Calculations on a Pd<sub>Au</sub> (q = 0) center in Ba<sub>2</sub>PdAu<sub>6</sub>Si (space group #166) (30-atom cell, from the pure elements) with HSE06 hybrid DFT (remark: doubtful: it includes the strain energy of another functional's geometry) yield a formation energy of -0.48 eV.